DFT results

[DFT (r2SCAN)] Cs1 Cu1 P1 Se1 Te2 [P2₁/c]: B_0 = 18 GPa
[r2SCAN+rVV10] Cs3InBiAs [Ima2], (121) surface: surface energy = 0.3 J m⁻²